DFT results

We ran PET-OMAD-S (machine-learned potential) on GaAlP2 (P3m1) (+1% uniaxial strain along [1-100]) and found that its strain energy is 0.670 meV/atom and its uniaxial stress σ (positive in tension) is 1.108 GPa. When InScNP (P3m1) (+2.25% biaxial strain in the (0001) plane) is calculated with PET-OMAD-S (machine-learned potential), the strain energy is 9.678 meV/atom and the average in-plane stress (σ$_{xx}$ + σ$_{yy}$)/2 (tensile > 0) is 3.514 GPa. We ran SevenNet-0+D3(BJ) (machine-learned potential) on LaY$_2$LuO$_6$ (P3m1, trigonal) (+1.5% [0001] uniaxial strain) and found that its strain energy is 1.031 meV/atom and its uniaxial stress σ (positive in tension) is 1.576 GPa. When cobalt aluminate (Fd-3m, cubic) (under biaxial strain of +3.6% in the (001) plane, other dimensions fixed) is calculated with PET-OMat-S (machine-learned potential), the strain energy is 30.26 meV/atom and the average in-plane stress (σ$_{xx}$ + σ$_{yy}$)/2 (tensile > 0) is 12.74 GPa. We ran MACE-MPA-0 (machine-learned potential) on Zr$_3$Ag (Pm-3m, cubic) (-0.5% equibiaxial strain in (001)) and found that its strain energy is 0.168 meV/atom and its average in-plane stress (σ$_{xx}$ + σ$_{yy}$)/2 (tensile > 0) is -0.258 GPa. When Pd$_2$Ni$_2$SiGe$_3$ (Pm, monoclinic) (+3% [100] uniaxial strain) is calculated with r²SCAN (remark: doubtful), the strain energy is 5.631 meV/atom. When Sr2ScTaO6 (P4/mmm) (+1.8% shear strain between [110] and [001]) is calculated with GGA-PBE, the strain energy is 0.907 meV/atom and the shear stress τ is 1.197 GPa. We ran GGA-PBEsol on ScGaO$_3$ (P6$_3$/mmc, hexagonal) (+2.4% equibiaxial strain in (11-20)) and found that its strain energy is 11.52 meV/atom and its average in-plane stress (σ$_{xx}$ + σ$_{yy}$)/2 (tensile > 0) is 6.987 GPa. When In$_3$GaTe$_2$Se$_2$ (P3m1, trigonal) (under biaxial strain of +1.5% in the (0001) plane, other dimensions fixed) is calculated with PET-OMAD-S+D3(BJ) (machine-learned potential), the strain energy is 3.525 meV/atom and the average in-plane stress (σ$_{xx}$ + σ$_{yy}$)/2 (tensile > 0) is 1.255 GPa. When Zr$_3$CN (R3c, rhombohedral) (+1.2% equibiaxial strain in (0001)) is calculated with PET-OMat-S (machine-learned potential), the strain energy is 4.430 meV/atom and the average in-plane stress (σ$_{xx}$ + σ$_{yy}$)/2 (tensile > 0) is 3.920 GPa. We ran GGA-PBEsol on B20 CoSi (P213) (+0.8% biaxial strain in the (111) plane) and found that its strain energy is 1.836 meV/atom and its average in-plane stress (σ$_{xx}$ + σ$_{yy}$)/2 (tensile > 0) is 3.542 GPa. We ran PET-OMat-S (machine-learned potential) on zirconium monosilicide (P6$_3$/mmc, hexagonal) (+0.8% equibiaxial strain in (0001)) and found that its strain energy is 1.333 meV/atom and its average in-plane stress (σ$_{xx}$ + σ$_{yy}$)/2 (tensile > 0) is 1.302 GPa. When Mn$_2$AuZn (P4/mmm, tetragonal) (+1% [110] uniaxial strain) is calculated with SevenNet-l3i5 (machine-learned potential) (remark: doubtful: it relaxed to a cell whose proportions differ from the given one's by over 8%), the strain energy is 0.475 meV/atom and the uniaxial stress σ (positive in tension) is 0.984 GPa. We ran PET-MAD-S 1.6 (machine-learned potential) on ordered Hf$_{0.5}$Ti$_{0.5}$Ge (Pmma, orthorhombic) (-1.2% [001] uniaxial strain) and found that its strain energy is 0.856 meV/atom and its uniaxial stress σ (positive in tension) is -1.356 GPa. When Sr$_2$HfZrO$_6$ (I4/m, tetragonal) (under biaxial strain of -1.5% in the (001) plane, other dimensions fixed) is calculated with GGA-PBE, the strain energy is 7.120 meV/atom and the average in-plane stress (σ$_{xx}$ + σ$_{yy}$)/2 (tensile > 0) is -5.309 GPa. We ran LDA+U on ordered Hf$_{0.5}$Ti$_{0.5}$O$_2$ (I-4m2, tetragonal) (+2% equibiaxial strain in (001)) and found that its strain energy is 9.783 meV/atom and its average in-plane stress (σ$_{xx}$ + σ$_{yy}$)/2 (tensile > 0) is 6.302 GPa. When ScInGa2O6 (R3) (+2.4% biaxial strain in the (0001) plane, other dimensions held) is calculated with MACE-MPA-0 (machine-learned potential), the strain energy is 16.32 meV/atom and the average in-plane stress (σ$_{xx}$ + σ$_{yy}$)/2 (tensile > 0) is 9.201 GPa. When HfSnC$_2$ (Cm, monoclinic) (+3% [010]/[001] shear strain) is calculated with GGA-PBE, the strain energy is 3.138 meV/atom and the shear stress τ is 2.065 GPa. When Ga2Al3P2As3 (Imm2) (-1% biaxial strain in the (100) plane) is calculated with GFN1-xTB (tight binding), the strain energy is 1.801 meV/atom and the average in-plane stress (σ$_{xx}$ + σ$_{yy}$)/2 (tensile > 0) is -1.310 GPa. We ran PET-OMat-S+D3(BJ) (machine-learned potential) on AuGaGeSe$_4$ (I-4, tetragonal) (+6.75% [001]/[100] shear strain) and found that its strain energy is 9.862 meV/atom and its shear stress τ is 1.955 GPa. We ran PET-OMat-S+D3(BJ) (machine-learned potential) on ZnGaAlO4 (Imma) (+4.5% biaxial strain in the (100) plane, other dimensions held) and found that its strain energy is 51.43 meV/atom and its average in-plane stress (σ$_{xx}$ + σ$_{yy}$)/2 (tensile > 0) is 16.40 GPa. When silica (P6$_3$22, hexagonal) (under biaxial strain of +1.5% in the (11-20) plane, other dimensions fixed) is calculated with r²SCAN, the strain energy is 4.372 meV/atom and the average in-plane stress (σ$_{xx}$ + σ$_{yy}$)/2 (tensile > 0) is 2.884 GPa. We ran Stillinger-Weber (force field) on Cd5HgS3Se3 (Cm) (+3% biaxial strain in the (001) plane, other dimensions held) and found that its strain energy is 19.20 meV/atom and its average in-plane stress (σ$_{xx}$ + σ$_{yy}$)/2 (tensile > 0) is 3.693 GPa. We ran PET-OMat-S (machine-learned potential) on PdTeSe (C2/m, monoclinic) (-1.5% [010] uniaxial strain) and found that its strain energy is 1.298 meV/atom and its uniaxial stress σ (positive in tension) is -1.139 GPa.